DFT results

We ran ωB97M-V//ωB97X-D3(BJ) on the GeCl(OH)⁺ + OH dissociation channel of isolated GeCl(OH)₂⁺ (remark: not checked against measurements) and found that its 0 K dissociation energy is 4.02 eV.
When the gas-phase reaction W(CO)₃(PH₃)⁻ → W(CO)₃⁻ + PH₃ is calculated with ωB97M-V//ωB97X-D3(BJ) (remark: not checked against measurements), the 0 K dissociation energy is 1.26 eV.
When the gas-phase dissociation BMeF2⁺ → BMeF⁺ + F is calculated with ωB97M-V//ωB97X-D3(BJ) (remark: not checked against measurements; a structure keeps a stray imaginary mode), the 0 K dissociation energy is 2.47 eV.
When loss of F⁺ from gas-phase RuF₂⁺ leaving neutral RuF is calculated with ωB97M-V//ωB97X-D3(BJ) (remark: not checked against measurements), the 0 K dissociation energy is 12.18 eV.
We ran ωB97M-V//ωB97X-D3(BJ) on loss of Cl⁺ from gas-phase GeCl₂(PH₃)⁺ leaving neutral GeCl(PH₃) (remark: not checked against measurements) and found that its 0 K dissociation energy is 8.27 eV.
When the gas-phase dissociation TaEtCl⁺ (rearranged) → TaEt + Cl⁺ is calculated with ωB97M-V//ωB97X-D3(BJ) (remark: not checked against measurements), the 0 K dissociation energy is 11.15 eV.
We ran ωB97M-V//ωB97X-D3(BJ) on the gas-phase dissociation SnI⁺ → Sn⁺ + I (remark: not checked against measurements) and found that its 0 K dissociation energy is 2.67 eV.
We ran ωB97M-V//ωB97X-D3(BJ) on the gas-phase dissociation Se(SMe)2⁻ → Se(SMe) + SMe⁻ (remark: not checked against measurements) and found that its 0 K dissociation energy is 1.01 eV.
We ran ωB97M-V//ωB97X-D3(BJ) on the gas-phase dissociation GaMe2(NSi2H6)⁻ → GaMe(NSi2H6) + CH3⁻ (remark: not checked against measurements) and found that its 0 K dissociation energy is 3.54 eV.
When the gas-phase dissociation PtO3⁺ → PtO2⁺ + O is calculated with ωB97M-V//ωB97X-D3(BJ) (remark: not checked against measurements; unsure, as CCSD(T) disagrees; the double hybrid and the other functionals disagree; spin-contaminated), the 0 K dissociation energy is 2.71 eV.
We ran ωB97M-V//ωB97X-D3(BJ) on loss of Br⁺ from gas-phase SiFCl₂Br⁺ leaving neutral SiFCl₂ (remark: not checked against measurements) and found that its 0 K dissociation energy is 4.74 eV.
When the gas-phase dissociation GeCl3(OEt)⁻ → GeCl3 + OEt⁻ is calculated with ωB97M-V//ωB97X-D3(BJ) (remark: not checked against measurements), the 0 K dissociation energy is 3.65 eV.
We ran ωB97M-V//ωB97X-D3(BJ) on the gas-phase dissociation LaCl2(NHMe)⁺ → LaCl2 + NHMe⁺ (rearranged) (remark: not checked against measurements) and found that its 0 K dissociation energy is 1.95 eV.
When CO⁺ formation by elimination of neutral Ir(CO)(NO) from gas-phase Ir(CO)₂(NO)⁺ is calculated with ωB97M-V//ωB97X-D3(BJ) (remark: not checked against measurements; unsure, as CCSD(T) disagrees), the 0 K dissociation energy is 7.46 eV.
We ran ωB97M-V//ωB97X-D3(BJ) on the gas-phase dissociation GeH(NMe2)2⁻ → GeH(NMe2) + NMe2⁻ (remark: not checked against measurements) and found that its 0 K dissociation energy is 2.43 eV.
We ran ωB97M-V//ωB97X-D3(BJ) on the gas-phase dissociation AlMe(NMe2)⁺ → Al(NMe2) + CH3⁺ (remark: not checked against measurements) and found that its 0 K dissociation energy is 5.16 eV.